r2SCAN with HSE06 band edges predicts that substitutional magnesium on the neodymium site in beta-RbNdMo2O8 (in the growth environment that most promotes this defect) has a defect formation energy at the valence band maximum (q = +1) of 1.69 eV, a defect formation energy at the valence band maximum (q = 0) of 1.88 eV and a defect formation energy at the valence band maximum (q = -1) of 3.45 eV.